Lu3ScHf2C4 [C2] was studied in r²SCAN, where its mean separation ⟨d⟩ between scandium and its 4 closest neighbors equals 2.352 angstrom and its mean separation ⟨d⟩ between lutetium and its 4 closest neighbors equals 2.414 angstrom.